First-principles data

When CoRu2Sn (space group P42/mmc) is calculated with optB88-vdW (remark: doubtful: it includes the strain energy of another functional's geometry), the energy difference ΔE with respect to the Fm-3m ordered configuration is 60.90 meV atom⁻¹.

When Cl6Cs2LaLi (space group P4/mmm) (P4/mmm site ordering, fraction of unlike pairs = 33%) is calculated with DFT-PBE, the energy difference ΔE with respect to the Fm-3m ordered configuration is 64.25 meV atom⁻¹.

When Ca6GeO2Sn (space group P4/mmm) (P4/mmm site ordering, fraction of unlike pairs = 33%) is calculated with DFT (r2SCAN) (remark: doubtful: it includes the strain energy of another functional's geometry), the energy difference ΔE with respect to the Fm-3m ordered configuration is -3.625 meV atom⁻¹.

We ran SevenNet-0 (machine-learned potential) on Ba2FeMoO6 (space group P4/mmm) (P4/mmm order with 67% unlike pairs) and found that its energy difference ΔE with respect to the Fm-3m ordered configuration is 35.15 meV atom⁻¹.

When AgCl6Cs2Sc (space group P4/mmm) (P4/mmm site ordering, fraction of unlike pairs = 33%) is calculated with DFT-PBEsol, the energy difference ΔE with respect to the Fm-3m ordered configuration is 54.98 meV atom⁻¹.

When BaCaO6Ti2 (space group P4/mmm) (P4/mmm site ordering, fraction of unlike pairs = 67%) is calculated with MACE-MPA-0 (machine-learned potential), the energy difference ΔE with respect to the Fm-3m ordered configuration is -4.466 meV atom⁻¹.

We ran TPSS on Ba2O6PbSn (space group P4/mmm) (P4/mmm site ordering, fraction of unlike pairs = 33%) (remark: doubtful: it includes the strain energy of another functional's geometry) and found that its energy difference ΔE with respect to the Fm-3m ordered configuration is 6.638 meV atom⁻¹.

We ran DFT-PBEsol on Rb2ScAgBr6 (space group P4/mmm) (P4/mmm order with 33% unlike pairs) (remark: doubtful: it includes the strain energy of another functional's geometry) and found that its energy difference ΔE with respect to the Fm-3m ordered configuration is 41.85 meV atom⁻¹.

We ran PET-OMAD-S (machine-learned potential) on AgCs2F6Y (space group P4/mmm) (P4/mmm site ordering, fraction of unlike pairs = 33%) and found that its energy difference ΔE with respect to the Fm-3m ordered configuration is 36.50 meV atom⁻¹.

We ran PET-OMat-S (machine-learned potential) on Ti6AgAu (space group P4/mmm) (P4/mmm order with 67% unlike pairs) and found that its energy difference ΔE with respect to the Fm-3m ordered configuration is 0.121 meV atom⁻¹.

We ran DFT-PBE on O6SnSr2Ti (space group P4/mmm) (P4/mmm site ordering, fraction of unlike pairs = 67%) (remark: doubtful: it includes the strain energy of another functional's geometry) and found that its energy difference ΔE with respect to the Fm-3m ordered configuration is 7.594 meV atom⁻¹.

When Ba2O6SnZr (space group P4/mmm) (P4/mmm site ordering, fraction of unlike pairs = 33%) is calculated with LAK (remark: doubtful: it includes the strain energy of another functional's geometry), the energy difference ΔE with respect to the Fm-3m ordered configuration is 15.16 meV atom⁻¹.

We ran MACE-MPA-0 (machine-learned potential) on BiInH6 (space group P4/mmm) (P4/mmm order with 33% unlike pairs) and found that its energy difference ΔE with respect to the Fm-3m ordered configuration is 21.25 meV atom⁻¹.

We ran r²SCANh on Ca2TiSiO6 (space group P4/mmm) (P4/mmm order with 33% unlike pairs) (remark: doubtful: it includes the strain energy of another functional's geometry) and found that its energy difference ΔE with respect to the Fm-3m ordered configuration is 63.66 meV atom⁻¹.

We ran PET-OMat-S (machine-learned potential) on BaO6SrTi2 (space group P4/mmm) (P4/mmm site ordering, fraction of unlike pairs = 33%) and found that its energy difference ΔE with respect to the Fm-3m ordered configuration is -6.289 meV atom⁻¹.

We ran DFT (LDA) on BiLiPd2 (space group Pm-3m) (remark: doubtful: it includes the strain energy of another functional's geometry) and found that its energy difference ΔE with respect to the Fm-3m ordered configuration is 106.5 meV atom⁻¹.

We ran DFT (r2SCAN) on Ba2ScSbO6 (space group P4/mmm) (P4/mmm order with 67% unlike pairs) and found that its energy difference ΔE with respect to the Fm-3m ordered configuration is 37.26 meV atom⁻¹.

When Cl6Cs2NaSb (space group P4/mmm) (P4/mmm site ordering, fraction of unlike pairs = 67%) is calculated with BLYP (remark: doubtful: it includes the strain energy of another functional's geometry), the energy difference ΔE with respect to the Fm-3m ordered configuration is 34.48 meV atom⁻¹.

We ran hybrid DFT (HSE06) on Pb2TiSnO6 (space group P4/mmm) (P4/mmm order with 33% unlike pairs) (remark: doubtful: it includes the strain energy of another functional's geometry) and found that its energy difference ΔE with respect to the Fm-3m ordered configuration is 10.74 meV atom⁻¹.

When BaO6SrZr2 (space group P4/mmm) (P4/mmm site ordering, fraction of unlike pairs = 67%) is calculated with WC (remark: doubtful: it includes the strain energy of another functional's geometry), the energy difference ΔE with respect to the Fm-3m ordered configuration is -1.521 meV atom⁻¹.

When Cs2AgSbBr6 (space group P4/mmm) (P4/mmm order with 67% unlike pairs) is calculated with optB88-vdW (remark: doubtful: it includes the strain energy of another functional's geometry), the energy difference ΔE with respect to the Fm-3m ordered configuration is 25.81 meV atom⁻¹.

We ran rSCAN on ScPb2SbO6 (space group P4/mmm) (P4/mmm order with 67% unlike pairs) (remark: doubtful: it includes the strain energy of another functional's geometry) and found that its energy difference ΔE with respect to the Fm-3m ordered configuration is 42.75 meV atom⁻¹.

We ran DFT-PBEsol on Ni2CuSn (space group Pm-3m) (remark: doubtful: it includes the strain energy of another functional's geometry) and found that its energy difference ΔE with respect to the Fm-3m ordered configuration is 113.1 meV atom⁻¹.

When Br6Cs2PbSn (space group P4/mmm) (P4/mmm site ordering, fraction of unlike pairs = 67%) is calculated with SevenNet-l3i5 (machine-learned potential), the energy difference ΔE with respect to the Fm-3m ordered configuration is -0.157 meV atom⁻¹.

We ran LAK on BaNb2O6Pb (space group P4/mmm) (P4/mmm site ordering, fraction of unlike pairs = 33%) (remark: doubtful: it includes the strain energy of another functional's geometry) and found that its energy difference ΔE with respect to the Fm-3m ordered configuration is 1.544 meV atom⁻¹.

When Ba2NbO6Y (space group P4/mmm) (P4/mmm site ordering, fraction of unlike pairs = 33%) is calculated with revPBE, the energy difference ΔE with respect to the Fm-3m ordered configuration is 110.9 meV atom⁻¹.

When Ba2O6PbZr (space group P4/mmm) (P4/mmm site ordering, fraction of unlike pairs = 67%) is calculated with DFT-PBE, the energy difference ΔE with respect to the Fm-3m ordered configuration is 7.054 meV atom⁻¹.

We ran PBE0 on F6K2NaSc (space group P4/mmm) (P4/mmm site ordering, fraction of unlike pairs = 33%) (remark: doubtful: it includes the strain energy of another functional's geometry) and found that its energy difference ΔE with respect to the Fm-3m ordered configuration is 93.35 meV atom⁻¹.

We ran DFT-PBE on InMnNi2 (space group Pm-3m) (remark: doubtful) and found that its energy difference ΔE with respect to the Fm-3m ordered configuration is 15.94 meV atom⁻¹.

We ran DFT-PBEsol on HfO6Sr2Ti (space group P4/mmm) (P4/mmm site ordering, fraction of unlike pairs = 67%) and found that its energy difference ΔE with respect to the Fm-3m ordered configuration is 10.22 meV atom⁻¹.

We ran DFT-PBE on O6PbSrTi2 (space group P4/mmm) (P4/mmm site ordering, fraction of unlike pairs = 67%) and found that its energy difference ΔE with respect to the Fm-3m ordered configuration is 0.757 meV atom⁻¹.

When O2PbSnSr6 (space group P4/mmm) (P4/mmm site ordering, fraction of unlike pairs = 33%) is calculated with DFT-PBE, the energy difference ΔE with respect to the Fm-3m ordered configuration is -0.275 meV atom⁻¹.